DFT results

Compound & Space group & System & lab value & Method & Calculated bandgap [eV] \\
\hline
tetragonal GeSi$_2$ & I$\bar{4}$m2, no. 119 & (001) plane strained biaxially by -1% & - & M11 & 4.74 \\
Ge2SnS2Se4 & P3m1 & - & - & HISS & 0.70 \\
cubic Be$_3$ZnSe$_4$ & P$\bar{4}$3m, no. 215 & at a pressure of 10 GPa & - & HSE06 & 3.35 \\
CsAuSe & Cmcm & - & - & HSE06@PBE & 2.55 \\
CuAlO2 & Pna21 & - & - & OFR2 & 0.69 \\
tetragonal GaAs & P4$_2$/mnm, no. 136 & (001) plane strained biaxially by +3.6% & unstrained GaAs (F-43m): band gap = 1.42 eV (300 K, bulk) & HSE06 & 0.76 \\
tetragonal SnSe$_2$ & I$\bar{4}$2d, no. 122 & under uniaxial strain of -3% in the [110] direction & unstrained SnSe2 (CdI2 type (C6), P-3m1): band gap = 1.0 eV (indirect) & DD-RSH-CAM & 2.65 \\
rhombohedral PdHgF$_6$ & R$\bar{3}$, no. 148 & in the unit cell of NiHgF$_6$ & - & r2SCAN+rVV10 & 2.22 \\
monoclinic Sc$_2$Ti$_2$O$_7$ & C2/m, no. 12 & - & - & optB86b-vdW & 3.71 \\
trigonal Se & P3$_1$21, no. 152 & (0001) plane strained biaxially by -2% & unstrained Se (grey (trigonal), P3121): band gap = 1.8 eV & HSE06+D3(BJ) & 1.43 \\
VCdI4 & C2/m & - & - & r2SCAN+D3(BJ) & 1.31 \\
rhombohedral COS & R3m, no. 160 & at a pressure of 3 GPa & - & HSE06+D3 & 5.63 \\
Mg8Se5S3 & I4/mmm & - & - & HSE06@PBE & 2.94 \\
cubic Sr$_2$RuH$_6$ & Fm$\bar{3}$m, no. 225 & (001) plane strained biaxially by +2% & - & LDA & 2.08 \\
SnPb4SeTe4 & C2/m & +2% uniaxial strain along [001], other dimensions held & - & PBEsol & 0.22 \\
tetragonal Ti$_3$Ni$_2$Ga & P4/mmm, no. 123 & in the unit cell of Sc$_3$Ni$_2$Ga & - & HSE06 & 0.00 \\
monoclinic ordered ZnSe$_{0.25}$S$_{0.5}$Te$_{0.25}$ & Cm, no. 8 & under uniaxial strain of +1.2% in the [100] direction & - & HSE06 & 1.64 \\
tetragonal Na$_2$CdGeS$_4$ & I$\bar{4}$, no. 82 & - & - & DD-RSH-CAM & 4.35 \\
cubic ScRhS & F$\bar{4}$3m, no. 216 & - & - & r2SCAN0 & 1.21 \\
rhombohedral ordered AlAs$_{0.4}$P$_{0.6}$ & R3m, no. 160 & (0001) plane strained biaxially by -1.5% & - & DD-r2SCANH & 2.10 \\
tetragonal LaAgOS & P4/nmm, no. 129 & - & - & evGW@r2SCAN & 2.74 \\
orthorhombic ordered Y$_2$Hf$_{0.5}$Zr$_{0.5}$P$_3$ & Cmmm, no. 65 & - & - & optB86b-vdW & 0.00 \\
trigonal InSiCN & P3m1, no. 156 & - & - & DD-RSH-CAM & 2.74 \\
tetragonal NiZn$_8$ & I4/mmm, no. 139 & - & - & HSE03 & 0.00 \\
monoclinic KRbAuBr$_3$I & Pm, no. 6 & - & - & PBEsol & 0.00 \\
orthorhombic ordered Hg$_{0.75}$Cd$_{0.25}$Se$_{0.25}$Te$_{0.75}$ & Pmm2, no. 25 & in the unit cell of Hg$_3$ZnSeTe$_3$ & - & HSE06 & 0.30 \\
tetragonal Ag$_2$GaBTe$_4$ & I$\bar{4}$, no. 82 & - & - & optB88-vdW & 0.73 \\
trigonal Al$_3$PSb$_2$ & P3m1, no. 156 & at a pressure of 4.5 GPa & - & HSE06 & 1.09 \\
cubic Y$_2$PtCd & Fm$\bar{3}$m, no. 225 & - & - & mBEEF & 0.00 \\
monoclinic I$_2$Cl & C2, no. 5 & - & - & DSH+SOC & 2.19 \\
monoclinic AuAlSe$_2$O$_8$ & C2/m, no. 12 & - & - & DD-r2SCANH & 4.98 \\
orthorhombic In$_2$GaSbAs$_2$ & Imm2, no. 44 & - & - & GW (G₀W₀@r2SCAN) & 0.50 \\